First-principles data

According to r²SCAN, the (0001) surface of Ni5Pt3 (R-3m) has an OH adsorption energy using the regularized-restored SCAN (r²SCAN) functional of 0.73 eV, a H2O adsorption energy using the regularized-restored SCAN (r²SCAN) functional of -0.52 eV and an E_ads(OH) − E_ads(H2O) (r2SCAN) of 1.25 eV.
At the r²SCAN level, Ni3Ga2Al (P-3m1, No. 164) (slab: large) shows an OH adsorption energy using the regularized-restored SCAN (r²SCAN) functional of -0.62 eV.
According to r²SCAN, CoRuSbTe3 (001) (P21, No. 4) (slab: large) has an OH adsorption energy using the regularized-restored SCAN (r²SCAN) functional of 0.16 eV, an OOH adsorption energy using the regularized-restored SCAN (r²SCAN) functional of 3.40 eV and an E_ads(OH) − E_ads(OOH) (r2SCAN) of -3.24 eV.
According to r²SCAN, ReTe3 (100) (Im-3, No. 204) (slab: large) has an OH adsorption energy using the regularized-restored SCAN (r²SCAN) functional of -0.10 eV.
According to r²SCAN, TiBeSi (Pnma, No. 62) (remark: −2.29 eV on another face) has an OH adsorption energy using the regularized-restored SCAN (r²SCAN) functional of -1.57 eV.